First-principles data

Calculations on an O atom (of a hydroxyl; neighbours Zn at 2.08 Å (which has 5 O), Zn at 2.11 Å (4 O), In at 2.19 Å (5 O); H at 0.975 Å; 0.98 Å from the defect) at interstitial H (charge +1; as a hydroxyl; nearest metals Zn at 2.5 Å, Zn at 2.5 Å, In at 2.7 Å, Ga at 3.0 Å and Ga at 3.0 Å) in InGaZnO₄ quenched into the amorphous state at 270 K ps⁻¹ with LAK with a full core hole on r2SCAN geometries (remark: such values missed their lab check; a learned potential made the glass) yield a shift of the onset of the O K-edge absorption (relative to the same atom without the defect) of 2.47 eV and a shift of the centroid of the O K-edge absorption (relative to the same atom without the defect) of 0.65 eV.